Calculated properties

formula & case & method & remark & result \\
\hline
amorphous In-Zn oxide (In:Zn = 2:1) & In atom (bonded to 5 O; 3.93 Å from the defect) at interstitial H (charge -1; as a hydroxyl; nearest metals Zn at 2.5 Å, Zn at 2.6 Å, Zn at 2.6 Å, In at 2.7 Å and In at 2.8 Å) & LAK on r²SCAN geometries & such values missed their lab check, which had only other elements; a learned potential made the glass; it may ionize in a larger cell; metals trap two of the electrons, and in HSE06 such forms are almost never as stable as charge +1 & ¹¹⁵In quadrupolar coupling constant C_Q -195 MHz \\
amorphous In-Ga oxide (In:Ga = 3:1) & In atom (neighbours O at 2.06, 2.10, 2.18 and 2.29 Å; H at 1.74 Å; nearest metal In at 3.20 Å; 1.74 Å from the defect) at an O vacancy holding one H (charge -1; as H on metal; the missing O was bonded to 4 In; nearest metals In at 1.7 Å, In at 2.3 Å, In at 2.4 Å, In at 2.7 Å and In at 3.2 Å) & HSE06 on r²SCAN geometries & such values missed their lab check, which had only other elements; a learned potential made the glass; it may ionize in a larger cell; metals trap two of the electrons, and in HSE06 such forms are almost never as stable as charge +1; the sign means little, as η is near 1 & ¹¹⁵In quadrupolar coupling constant C_Q -438 MHz; electric-field-gradient (EFG) asymmetry η 0.88 \\
amorphous In-Ga mixed oxide with a molar In-to-Ga ratio of 2:1 & In atom (bonded to 6 O; 3.85 Å from the defect) at an O vacancy with one H 2.6 Å away (charge -1; as H on metal; the missing O was bonded to 3 In and 1 Ga; the metals nearest to the vacant site are In at 1.7 Å, Ga at 2.2 Å, In at 2.2 Å, Ga at 2.5 Å and Ga at 3.5 Å) & DFT-r2SCAN & such values missed their lab check, which had only other elements; a learned potential made the glass; metals trap two of the electrons, and in HSE06 such forms are almost never as stable as charge +1 & ¹¹⁵In quadrupolar coupling constant C_Q 120 MHz; electric-field-gradient (EFG) asymmetry η 0.29 \\
amorphous InGaZnO_x (In/Ga/Zn molar ratio 2/1/3) & In atom (bonded to 6 O at 2.03 to 2.45 Å), defect-free, quenched sample 4 & HSE06 on r²SCAN geometries & such values missed their lab check, which had only other elements; a learned potential made the glass & ¹¹⁵In quadrupolar coupling constant C_Q -347 MHz \\
amorphous In-Ga-Zn oxide (In:Ga:Zn = 4:1:1) & In atom (bonded to 6 O; 3.73 Å from the defect) at interstitial H (charge -1; as H on metal; nearest metals Zn at 1.6 Å, In at 1.9 Å, Ga at 2.8 Å, In at 2.9 Å and Ga at 3.0 Å) & HSE06 on r²SCAN geometries & such values missed their lab check, which had only other elements; a learned potential made the glass; usually not the lowest form at this charge; includes a lasting rearrangement of the glass; the sign means little, as η is near 1 & ¹¹⁵In quadrupolar coupling constant C_Q -118 MHz \\
amorphous InGaZnO_x (In/Ga/Zn molar ratio 3/1/1) & In atom (bonded to 5 O; to 6 O without the defect; 2.91 Å from the defect) at interstitial H (charge -1; as a hydroxyl; nearest metals Zn at 2.5 Å, Ga at 2.7 Å, In at 2.7 Å, Zn at 2.7 Å and In at 2.9 Å) & LAK on r²SCAN geometries & such values missed their lab check, which had only other elements; a learned potential made the glass; it may ionize in a larger cell; metals trap two of the electrons, and in HSE06 such forms are almost never as stable as charge +1 & ¹¹⁵In quadrupolar coupling constant C_Q -170 MHz \\
amorphous InGaZnO_x (In/Ga/Zn molar ratio 3/2/1) & In atom (bonded to 6 O; 2.64 Å from the defect) at interstitial H (charge +1; as a hydroxyl; nearest metals Ga at 2.5 Å, In at 2.6 Å, In at 2.8 Å, In at 3.1 Å and In at 3.3 Å) & LAK on r²SCAN geometries & such values missed their lab check, which had only other elements; a learned potential made the glass & ¹¹⁵In quadrupolar coupling constant C_Q -60 MHz \\
amorphous In-Zn mixed oxide with a molar In-to-Zn ratio of 5:1 & In atom (bonded to 5 O at 2.07 to 2.32 Å), defect-free, quenched sample 6 & HSE06 on r²SCAN geometries & such values missed their lab check, which had only other elements; a learned potential made the glass & ¹¹⁵In quadrupolar coupling constant C_Q -264 MHz \\
amorphous In-Ga mixed oxide with a molar In-to-Ga ratio of 1:1 & In atom (bonded to 5 O at 2.08 to 2.18 Å), defect-free, quenched sample 5 & HSE06 on r²SCAN geometries & such values missed their lab check, which had only other elements; a learned potential made the glass & ¹¹⁵In quadrupolar coupling constant C_Q -196 MHz \\
amorphous In-Zn mixed oxide with a molar In-to-Zn ratio of 1:2 & In atom (bonded to 5 O; 2.73 Å from the defect) at interstitial H (charge +1; as a hydroxyl; nearest metals Zn at 2.3 Å, In at 2.7 Å, Zn at 2.8 Å, In at 2.9 Å and Zn at 3.0 Å) & LAK on r²SCAN geometries & such values missed their lab check, which had only other elements; a learned potential made the glass; includes a lasting rearrangement of the glass & ¹¹⁵In quadrupolar coupling constant C_Q 151 MHz \\
amorphous InGaZnO_x (In/Ga/Zn molar ratio 2/3/1) & In atom (bonded to 5 O and 1 H; to 5 O without the defect; 1.95 Å from the defect) at interstitial H (charge -1; as H on metal; nearest metals Ga at 1.9 Å, In at 1.9 Å, Ga at 3.0 Å, Ga at 3.2 Å and Ga at 3.3 Å) & DFT-r2SCAN & such values missed their lab check, which had only other elements; a learned potential made the glass; usually not the lowest form at this charge & ¹¹⁵In quadrupolar coupling constant C_Q 212 MHz; electric-field-gradient (EFG) asymmetry η 0.75 \\
amorphous InGaZnO_x (In/Ga/Zn molar ratio 10/1/1) & In atom (bonded to 6 O at 2.08 to 2.34 Å), defect-free, quenched sample 6 & HSE06 on r²SCAN geometries & such values missed their lab check, which had only other elements; a learned potential made the glass & ¹¹⁵In quadrupolar coupling constant C_Q -233 MHz \\
amorphous In-Zn mixed oxide with a molar In-to-Zn ratio of 1:3 & In atom (neighbours O at 2.07, 2.09, 2.09, 2.13 and 2.27 Å; nearest metal Zn at 3.03 Å; 2.8 Å from the defect) at interstitial H (charge +1; as a hydroxyl; nearest metals Zn at 2.4 Å, Zn at 2.5 Å, Zn at 2.7 Å, In at 2.8 Å and Zn at 3.0 Å) & LAK on r²SCAN geometries & such values missed their lab check, which had only other elements; a learned potential made the glass & ¹¹⁵In quadrupolar coupling constant C_Q 291 MHz; electric-field-gradient (EFG) asymmetry η 0.36 \\
amorphous In-Ga-Zn oxide (In:Ga:Zn = 2:1:2) & In atom (bonded to 6 O at 2.05 to 2.43 Å), defect-free, quenched sample 6 & DFT-r2SCAN & such values missed their lab check, which had only other elements; a learned potential made the glass & ¹¹⁵In quadrupolar coupling constant C_Q -310 MHz; electric-field-gradient (EFG) asymmetry η 0.46 \\
amorphous In-Ga mixed oxide with a molar In-to-Ga ratio of 1:2 & In atom (bonded to 6 O; to 5 O without the defect; 2.84 Å from the defect) at an O vacancy (charge +2; the missing O was bonded to 3 Ga; nearest metals Ga at 1.9 Å, Ga at 2.2 Å, Ga at 2.6 Å, In at 2.8 Å and Ga at 3.1 Å) & DFT-r2SCAN & such values missed their lab check, which had only other elements; a learned potential made the glass; includes a lasting rearrangement of the glass & ¹¹⁵In quadrupolar coupling constant C_Q 141 MHz; electric-field-gradient (EFG) asymmetry η 0.54 \\
amorphous InGaZnO4 (cooled at 270 K/ps) & In atom (bonded to 5 O and 1 H; to 6 O without the defect; 1.93 Å from the defect) at an O vacancy with one H 3.0 Å away (charge -1; as H on metal; the missing O was bonded to 1 In, 1 Ga and 1 Zn; the metals nearest to the vacant site are Zn at 1.6 Å, In at 2.0 Å, Ga at 2.5 Å, Zn at 3.1 Å and Zn at 3.5 Å) & LAK on r²SCAN geometries & such values missed their lab check, which had only other elements; a learned potential made the glass; it may ionize in a larger cell; metals trap two of the electrons, and in HSE06 such forms are almost never as stable as charge +1; includes a lasting rearrangement of the glass & ¹¹⁵In quadrupolar coupling constant C_Q 189 MHz \\
glassy In$_2$O$_3$ & In atom (bonded to 5 O at 2.07 to 2.20 Å) (the higher in coupling of 2 such), defect-free, quenched sample 6 & DFT-r2SCAN & such values missed their lab check, which had only other elements; a learned potential made the glass & ¹¹⁵In quadrupolar coupling constant C_Q -176 MHz; electric-field-gradient (EFG) asymmetry η 0.72 \\
amorphous In-Ga-Zn oxide (In:Ga:Zn = 5:1:6) & In atom (bonded to 5 O; 2.88 Å from the defect) at an O vacancy holding two H (charge +2; as one H on metal and a hydroxyl; the missing O was bonded to 1 In and 2 Zn; nearest metals Zn at 1.9 Å, Zn at 2.0 Å, In at 2.2 Å, Zn at 2.7 Å and Zn at 3.1 Å) & HSE06 on r²SCAN geometries & such values missed their lab check, which had only other elements; a learned potential made the glass & ¹¹⁵In quadrupolar coupling constant C_Q 301 MHz \\